{"formula": "orthorhombic silicon", "sg": "P222_1, #17", "case": "boron on a lattice site (BSi) (site 7 of 7), 1 of 36 replaced", "xc": "GAM", "remark": "doubtful: it includes the strain energy of another functional's geometry", "ΔE_sub [eV]": 1.51}
{"formula": "rhombohedral Ga3Al2N2As3", "sg": "R3m, #160", "case": "(11-20) surface, slab thickness = 7.3 Å", "xc": "HSE03", "EA [eV]": 3.71}
{"formula": "tetragonal barium manganese tungstate", "sg": "I4/mmm, #139", "case": "tantalum-for-tungsten substitution (TaW), 1 of 4 replaced", "xc": "HSE06", "remark": "not the ground state", "calculated occupied-unoccupied gap [eV]": 0.000, "total magnetic moment per cell [Bohr magnetons]": 19, "largest atomic spin magnetic moment [Bohr magnetons]": 4.466}
{"formula": "orthorhombic BaPd2Al5", "sg": "Immm, #71", "xc": "HISS", "density of states within about 0.2 eV of the Fermi energy [states/eV per atom]": 0.268}
{"formula": "orthorhombic Ti3Nb3C2", "sg": "Pmm2, #25", "xc": "MS0", "calculated band-gap energy [eV]": 0.00}
{"formula": "monoclinic MgBeSi2As2P2", "sg": "C2, #5", "xc": "r2SCAN", "average distance between As and its 4 nearest neighbours [Å]": 2.385, "average distance between P and its 4 nearest neighbours [Å]": 2.318}
{"formula": "tetragonal Fe8Al", "sg": "I4/mmm, #139", "case": "cobalt-for-iron substitution (CoFe) (next to 1 Al and 13 Fe), 1 of 24 replaced", "xc": "HSE06", "remark": "doubtful: it includes the strain energy of another functional's geometry", "ΔE_sub [eV]": -0.60}
{"formula": "tetragonal Ti2CrRh", "sg": "P4/mmm, #123", "xc": "PBEsol", "average volume per atom [Å3/atom]": 13.8}
{"formula": "Rb4OBr2", "sg": "I4/mmm", "xc": "LDA", "ΔHf [eV per atom]": -1.77}
{"formula": "Ca3InNSb2", "sg": "Immm", "case": "Ge substituting for Sb, 1 in 10", "xc": "LDA", "remark": "doubtful: it includes the strain energy of another functional's geometry", "ΔE_sub [eV]": 1.44}
{"formula": "Zr5Ag", "sg": "P4/mmm", "xc": "HSE06", "density of states within about 0.4 eV of the Fermi energy [states/eV per atom]": 0.859}
{"formula": "CrPd2Au", "sg": "P4/mmm", "case": "Mo substituting for Cr, 1 in 8", "xc": "PBEsol", "density of states within about 0.4 eV of the Fermi energy [states/eV per atom]": 0.820, "spin polarisation near the Fermi level [%]": 74.59, "total magnetic moment per cell [Bohr magnetons]": 25.76, "largest atomic spin magnetic moment [Bohr magnetons]": 3.369}
{"formula": "monoclinic FrAgF5", "sg": "C2/m, #12", "xc": "PET-MAD-S 1.6 (machine-learned potential)", "remark": "without LO-TO splitting", "ω_max(Γ) [cm^-1]": 610}
{"formula": "LaAu2ZnGa2", "sg": "P-3m1", "xc": "r2SCAN", "ΔHf [eV per atom]": -0.57}
{"formula": "α-tin", "xc": "HSE06", "density of states within about 0.4 eV of the Fermi energy [states/eV per atom]": 0.035}
{"formula": "cubic IrAsTe", "sg": "P2_13, #198", "xc": "AM05", "E_onset (α = 10 μm⁻¹) [eV]": 1.744, "589 nm reflectivity [%]": 52.76, "real part of the complex refractive index at 589 nm": 5.957, "imaginary part of the refractive index at 589 nm": 1.429, "real part of the complex refractive index at 193 nm": 1.444, "imaginary part of the refractive index at 193 nm": 2.501}
{"formula": "tetragonal Ir3PtAl4", "sg": "P4/mmm, #123", "case": "(1 1 0) surface, slab thickness = 10.3 Å", "xc": "r2SCAN+SOC", "E_vac − EF [eV]": 5.03}
{"formula": "anti-CdI2-type dititanium oxide", "case": "hydrogen-for-oxygen substitution (HO), 1 of 9 replaced", "xc": "vdW-DF3-opt1", "density of states within about 0.4 eV of the Fermi energy [states/eV per atom]": 0.524}
{"formula": "trigonal MgZn5Se4Te2", "sg": "P31m, #157", "case": "(10-10) surface, slab thickness = 18.5 Å", "xc": "HISS", "E_vac − E_VBM [eV]": 6.39}
{"formula": "monoclinic Hf4NbC2N3", "sg": "Cm, #8", "case": "chlorine-for-carbon substitution (ClC) (site 1 of 2), 1 of 6 replaced", "xc": "PET-MAD-S 1.6 (machine-learned potential)", "ΔE_sub [eV]": 2.30}
{"formula": "trigonal EuCd2Sb2", "sg": "P-3m1, #164", "case": "neutral interstitial cadmium (Cd_i), 30-site supercell", "xc": "r2SCAN", "density of states within about 0.4 eV of the Fermi energy [states/eV per atom]": 0.535, "spin polarisation near the Fermi level [%]": 78.92, "total magnetic moment per cell [Bohr magnetons]": 42.26, "largest atomic spin magnetic moment [Bohr magnetons]": 6.569}
{"formula": "monoclinic Fe3Pt4Ni2", "sg": "C2/m, #12", "case": "(1 0 0) surface, slab thickness = 7.8 Å", "xc": "r2SCAN", "remark": "doubtful", "spin polarisation near the Fermi level [%]": -47.34}
{"formula": "tetragonal ZrNb2Al", "sg": "P4/mmm, #123", "case": "indium-for-aluminum substitution (InAl), 1 of 8 replaced", "xc": "TASK", "density of states within about 0.4 eV of the Fermi energy [states/eV per atom]": 0.834}
{"formula": "triclinic Ga14Se7Bi2Te12", "sg": "P1, #1", "case": "middle pair", "xc": "HSE06", "calculated largest gap near EF [eV]": 1.452, "calculated occupied-unoccupied gap [eV]": 0.000}
{"formula": "orthorhombic germanium(II) oxide", "sg": "Pmn2_1, #31", "case": "free-standing 2D crystal, 2L", "xc": "r2SCAN+rVV10", "⟨dNN⟩ [Å]": 1.925, "separation of the outermost nuclei along the surface normal [Å]": 6.906, "mean interlayer distance [Å]": 4.716}
{"formula": "tetragonal Ti5Te4", "sg": "I4/m, #87", "case": "manganese-for-titanium substitution (MnTi) (12-fold site), 6.67% Mn substitution", "xc": "PBEsol", "density of states within about 0.4 eV of the Fermi energy [states/eV per atom]": 0.828, "spin polarisation near the Fermi level [%]": 2.96, "total magnetic moment per cell [Bohr magnetons]": 2.007, "largest atomic spin magnetic moment [Bohr magnetons]": 2.677}
{"formula": "AgNCO", "sg": "P21/m", "xc": "HSE12", "calculated band-gap energy [eV]": 4.90}
{"formula": "tetragonal Y4Ga2N", "sg": "I4/mmm, #139", "case": "(0 0 1) surface, slab thickness = 7.4 Å", "xc": "LDA", "remark": "doubtful: it includes the strain energy of another functional's geometry", "surface energy γ [J m⁻²]": 0.85}
{"formula": "monoclinic Al4Se5S", "sg": "Cm, #8", "xc": "LDA", "average volume per atom [Å3/atom]": 21.6}
{"formula": "orthorhombic NiAgIn2", "sg": "Imm2, #44", "case": "(0 1 0) surface, slab thickness = 8.6 Å", "xc": "HISS", "calculated band-gap energy [eV]": 0.00}
{"formula": "orthorhombic Sr5Au2Ag", "sg": "Fmmm, #69", "case": "indium-for-gold substitution (InAu), 1 of 8 replaced", "xc": "optB86b-vdW", "density of states within about 0.4 eV of the Fermi energy [states/eV per atom]": 0.724}
{"formula": "delta′-SrSiO3", "sg": "P21/c", "case": "Se substituting for O (site 3 of 6), 1 in 24", "xc": "AM05", "calculated largest gap near EF [eV]": 4.068, "calculated occupied-unoccupied gap [eV]": 4.068}